Calculated properties

rhombohedral Bi in R-3m, isolated Ge impurity / r2SCAN+rVV10 (remark: it replaces Bi) / heat of solution with respect to the pure elemental solute: 0.62 eV / ΔH_sol at saturation: 0.62 eV / volume change: -15.7 Å³ per solute atom
PtGe2 in Pnnm, isolated P impurity / DFT (r2SCAN) (remark: it replaces Ge; with a chemical potential of 0.0 eV for the replaced atom) / heat of solution with respect to the pure elemental solute: -0.31 eV
Zr3Al3C5 in P63/mmc, isolated Co impurity / DFT (r2SCAN) (remark: it replaces Al; with a chemical potential of -0.5 eV for the replaced atom) / heat of solution with respect to the pure elemental solute: 1.36 eV
full-Heusler Co2FeAl, isolated Ti impurity / DFT (r2SCAN) (remark: it replaces Fe; with a chemical potential of -0.5 eV for the replaced atom) / heat of solution with respect to the pure elemental solute: -1.12 eV
sulphotsumoite (Bi3Te2S), isolated Al impurity / r2SCAN+rVV10 (remark: it replaces Bi; with a chemical potential of 0.0 eV for the replaced atom) / heat of solution with respect to the pure elemental solute: -0.97 eV
Cu3Al in Pmmn, dilute Ca solute / DFT (r2SCAN) (remark: it replaces Al; with a chemical potential of -0.69 eV for the replaced atom) / heat of solution with respect to the pure elemental solute: 1.23 eV
Ta2Ge in Pnma, isolated Pd impurity / DFT (r2SCAN) (remark: it replaces Ge; with a chemical potential of -0.87 eV for the replaced atom) / heat of solution with respect to the pure elemental solute: 0.17 eV
ZrFe4P2 in P42/mnm, isolated Pd impurity / DFT (r2SCAN) (remark: it replaces Fe; with a chemical potential of -0.03 eV for the replaced atom) / heat of solution with respect to the pure elemental solute: 0.01 eV
V2B3 in Cmcm, isolated Si impurity / DFT (r2SCAN) (remark: it replaces V; with a chemical potential of -1.53 eV for the replaced atom) / heat of solution with respect to the pure elemental solute: 1.99 eV
famatinite-type Cu3AsSe4, isolated Sn impurity / DFT (r2SCAN) (remark: it replaces As; with a chemical potential of -0.28 eV for the replaced atom) / heat of solution with respect to the pure elemental solute: -1.51 eV
CrNb4S8 in P63/mmc, isolated Si impurity / DFT (r2SCAN) (remark: it replaces Cr; with a chemical potential of -2.48 eV for the replaced atom) / heat of solution with respect to the pure elemental solute: -0.15 eV
TiCoAs in Pnma, isolated S impurity / DFT (r2SCAN) (remark: it replaces As; with a chemical potential of -1.48 eV for the replaced atom) / heat of solution with respect to the pure elemental solute: -1.65 eV
CaPt2 in P63/mmc, isolated Sn impurity / DFT (r2SCAN) (remark: it replaces Pt; with a chemical potential of -0.75 eV for the replaced atom) / heat of solution with respect to the pure elemental solute: -0.50 eV
θ-CuAl2 in I4/mcm, dilute Fe solute / DFT (r2SCAN) (remark: it replaces Cu; with a chemical potential of -0.48 eV for the replaced atom) / heat of solution with respect to the pure elemental solute: -0.12 eV
rhombohedral Sb in R-3m, dilute Co solute / r2SCAN+rVV10 (remark: it replaces Sb) / heat of solution with respect to the pure elemental solute: 1.54 eV / ΔH_sol at saturation: 2.15 eV / volume change: -24.6 Å³ per solute atom / magnetic moment m of the solute: 1.6 μ_B
CrB-type YGe, isolated P impurity / DFT (r2SCAN) (remark: it replaces Ge; with a chemical potential of -0.73 eV for the replaced atom) / heat of solution with respect to the pure elemental solute: -1.40 eV
α-Sn, isolated Ru impurity / DFT (r2SCAN) (remark: it replaces Sn) / heat of solution with respect to the pure elemental solute: 2.03 eV / ΔH_sol at saturation: 2.59 eV / volume change: -22.3 Å³ per solute atom
SrPd2Sb2 in P4/nmm, dilute Cu solute / DFT (r2SCAN) (remark: it replaces Pd; with a chemical potential of -0.84 eV for the replaced atom) / heat of solution with respect to the pure elemental solute: -0.05 eV
Ta4C3N in Pm-3m, dilute O solute on N's site / DFT (r2SCAN) (remark: with a chemical potential of -1.7 eV for the replaced atom) / heat of solution with respect to the pure elemental solute: -2.81 eV
MnP-type NiSi in Pnma, isolated La impurity / DFT (r2SCAN) (remark: it replaces Si; with a chemical potential of -0.31 eV for the replaced atom) / heat of solution with respect to the pure elemental solute: 2.16 eV
TiSi in Cmcm, isolated Ru impurity / DFT (r2SCAN) (remark: it replaces Ti; with a chemical potential of -1.52 eV for the replaced atom) / heat of solution with respect to the pure elemental solute: -0.01 eV
α-SnO in P4/nmm, dilute N solute on O's site / r2SCAN+rVV10 (remark: with a chemical potential of -2.93 eV for the replaced atom) / heat of solution with respect to the pure elemental solute: 0.31 eV
β-ZrSi, isolated Mn impurity / DFT (r2SCAN) (remark: it replaces Zr; with a chemical potential of -1.95 eV for the replaced atom) / heat of solution with respect to the pure elemental solute: 0.45 eV
zincblende HgTe, isolated Sr impurity / r2SCAN+rVV10 (remark: it replaces Hg; with a chemical potential of -0.32 eV for the replaced atom) / heat of solution with respect to the pure elemental solute: -2.71 eV